Task: estimate the r2SCAN+rVV10 with HSE06 band edges result for a Ge dopant on an As site (Ge_As) in arsenic(III) selenide in P-1 (2i site at (0.06, 0.13, 0.16)) (remark: further charges may be stable).
Answer: ε(0/−) − Ev 0.57 eV and Ec − ε(0/−) 1.33 eV